DFT results

In the lab, Si2Te3 (P-31c) shows a formation enthalpy of -18.6 kcal/mol (298 K). At the r2SCAN+rVV10 level, Si₂Te₃ [P-31m, no. 162] shows a formation energy of 0.00 eV/atom.

At the r2SCAN+D4 level, BiSb₃Te₃ [R-3m, no. 166] shows a formation energy of -0.13 eV/atom.

According to r2SCAN meta-GGA, Hf2NbC2 [C2/c] has a formation energy of -0.80 eV/atom.

At the r2SCAN+rVV10 level, X1-Gd₂SiO₅ shows a formation energy of -3.63 eV/atom.

According to r2SCAN meta-GGA, C15 Co₂Gd has a formation energy of -0.08 eV/atom.

According to r2SCAN meta-GGA, Zr3NiO [Cmcm] has a formation energy of -1.40 eV/atom.

According to HSE06 hybrid DFT, Mg4TiN4 [P-1] has a formation energy of -1.04 eV/atom.

According to r2SCAN meta-GGA, Bi₂RhLi [P-3m1, no. 164] has a formation energy of -0.32 eV/atom.

At the r2SCAN meta-GGA level, RhYGe [Pnma, no. 62] shows a formation energy of -1.05 eV/atom.

At the r2SCAN+rVV10 level, ThTcBr [R-3m] shows a formation energy of -0.95 eV/atom.

At the r2SCAN+D4 level, Nb₃Te₂ [I4/mmm, no. 139] shows a formation energy of -0.42 eV/atom.

At the r2SCAN meta-GGA level, Zn₁₁Y₃ [Immm, no. 71] shows a formation energy of -0.39 eV/atom.